DFT results

Q: What does r²SCAN+rVV10 give for Ba2Pd4AgBi3 in P-4m2, tetragonal?
A: The theoretical Eg is 0.00 eV.

Task: estimate the HSE06 result for Nd2As4O9 in P-1 (remark: 4f levels left out).
Answer: theoretical Eg 4.53 eV